Simulation summary

Formula & Symmetry & System & Method & N↑ − N↓ summed over all Ga atoms [electrons] & N↑ − N↓ summed over all Mn atoms [electrons] & N↑ − N↓ summed over all N atoms [electrons] & N↑ − N↓ summed over all Zn atoms [electrons] \\
\hline
wurtzite GaN & P63mc & Mn on Ga's site next to Zn on Ga's site, charge +1, spin 1, about Cs symmetry & r2SCAN on HSE06 geometries & 0.11 & 1.96 & -0.08 & 0.01 \\